Calculated properties

Si7C3Ge4 (Imm2), at 5 GPa by DFT (PBEsol) → D(E) averaged from about 0.4 eV below to about 0.4 eV above E_F 0.129 states/eV per atom
ordered Sn0.5Si0.5C (P-6m2) by DFT-LDA → cell volume per atom 16.8 Å^3/atom